Calculated properties

- unbroken, regular Si-O bond in the vicinity of the a-SiO₂-on-a-InGaZnO₄ interface (model no. 2), 2.1 Å into the amorphous SiO2 from interface 1, total charge 0, reaction: Si-O + a free H atom → Si• + H-O: RPBE (remark: one path at one site in one model; an end point may not be fully relaxed; not checked against measurements) energy of the initial state relative to the neutral site alone and a free H atom 0.30 eV